GaN (gallium nitride), (Fe_Ga + Vac_Ga) complex, charge -3, spin 5/2, about C1 symmetry, nucleus: Ga with 4 N at 1.92 to 1.96 Å, 3.2 Å from the atom with the most spin, the higher in isotropic coupling's size of 2 such
functional: DD-PBE0 on HSE06 geometries
remark: the isotropic part lacks core polarization
isotropic ⁶⁹Ga hyperfine coupling a: 8.42 MHz
axial ⁶⁹Ga hyperfine coupling b (A∥ = a + 2b): 0.80 MHz

beta-Ga2O3 (C2/m), C on O's site, charge +3, spin 1/2, on the O site with 3 Ga at a mean 1.91 Å, about C1 symmetry, nucleus: Ga with 3 O at 1.81 to 1.86 Å and 1 C at 2.01 Å, 2.01 Å from the atom with the most spin
functional: DD-PBE0 on HSE06 geometries
remark: this charge is never the stable one; the isotropic part lacks core polarization
isotropic ⁶⁹Ga hyperfine coupling a: 52.1 MHz
axial ⁶⁹Ga hyperfine coupling b (A∥ = a + 2b): 15.5 MHz

monoclinic InGaZnO₄ (IGZO) (P2/m), (Li_Zn + Hᵢ) complex, Ga and Zn ordered in rows, charge +1, spin 1/2, about C1 symmetry, nucleus: Ga with 5 O at 1.85 to 2.11 Å, 1.97 Å from the atom with the most spin
functional: PBEsol on HSE06 geometries
remark: the isotropic part lacks core polarization
isotropic ⁶⁹Ga hyperfine coupling a: -45.1 MHz
axial ⁶⁹Ga hyperfine coupling b (A∥ = a + 2b): -0.65 MHz